Calculated properties

Within r²SCAN+U+rVV10, Cl6 Co1 Cs1 Y1 (C2) is found to have a hole effective mass along [010] of 6.5 m_e, a hole effective mass m_h* at 12° from the (100) normal of 8.3 m_e and a hole mass 12° off the c-axis of 12 m_e.
Br3 Cl3 I1 Nb3 Se1 (P3m1) was studied in r²SCAN+rVV10, where its atomic volume equals 26 Å³ per atom.
Within r2SCAN, C1 Co2 Ga1 Sc1 (Cmcm) is found to have a Co quadrupolar coupling constant C_Q (absolute value) of 52.6 MHz, a highest pure quadrupole resonance frequency of cobalt of 10.8 MHz, a principal component of the electric field gradient at the gallium site of 5.96 ×10²¹ V/m², a η_Q(Ga) of 0.31, a Ga quadrupolar coupling constant C_Q (absolute value) of 24.6 MHz and a highest pure quadrupole resonance frequency of gallium of 12.5 MHz.
Within r2SCAN, Ba1 Ca3 (Fm3̄m) is found to have a ⟨q_Bader⟩(Ba) of 0.57 e and a ⟨q_Bader⟩(Ca) of -0.19 e.
Within r2SCAN, As1 Cu4 P3 Sr2 (P4̄m2) is found to have a real part of the relative permittivity at 633 nm of 2.4 and an Im(ε) at 633 nm of 4.1.
B2 Ni4 Y1 (P4₂/mnm) was studied in r2SCAN, where its ρλ figure of merit along the worst transport axis equals 23.4 ×10⁻¹⁶ Ω m².
Au4 Ca2 Mg1 Sr1 (R3̄m) was studied in r2SCAN, where its average Bader volume per Sr atom equals 19.3 Å³, its average Bader volume per Ca atom equals 13.6 Å³, its average Bader volume per Mg atom equals 7.1 Å³ and its average Bader volume per Au atom equals 33.8 Å³.
Within r²SCAN+U, Cl1 Fe3 Na2 O14 P4 Rb1 (C2/c) is found to have an elastic constant C44 of 39.1 GPa, an elastic constant C55 of 51.7 GPa, an elastic constant C66 of 29.2 GPa, an elastic constant C15 of -23.3 GPa, an elastic constant C25 of -8.9 GPa and an elastic constant C35 of -15.6 GPa.
C22H24Eu2O16 (P-1) was studied in HSE06, where its computed direct band gap equals 2.54 eV.
Am1 Au2 O16 S4 (C2/m) was studied in HSE06, where its computed energy gap equals 1.9 eV.
Within r2SCAN, Al3 Pd1 Sc1 (Pnma) is found to have an elastic constant C44 of 64.6 GPa, an elastic constant C55 of 31.0 GPa and an elastic constant C66 of 55.6 GPa.
Bi1 Ce2 Rb3 Te6 (C2/m) was studied in r²SCAN+rVV10, where its magnetic moment at the Ce site equals 1.04 Bohr magnetons.
Na3Dy2SbTe6 (C2/m) was studied in r²SCAN+rVV10, where its Sb–Te nearest-neighbor distance equals 3.06 Å, its Dy–Te nearest-neighbor distance equals 3.08 Å and its Na–Te nearest-neighbor distance equals 3.19 Å.
Within r²SCAN+rVV10, C₈H₁₅Cl₃N₂O₄ (P2₁) is found to have an atomic volume of 10 Å³ per atom.
P1 Y2 (Pnma) was studied in r2SCAN, where its yttrium 4d occupation number per atom equals 2.1, its occupied Y 4d band center relative to the Fermi level equals -1.76 eV, its phosphorus 3p occupation number per atom equals 3.9 and its occupied P 3p band center relative to the Fermi level equals -3.24 eV.
Within r2SCAN, Sc3PbC (Pm-3m) is found to have an atomic volume of 19 Å³ per atom.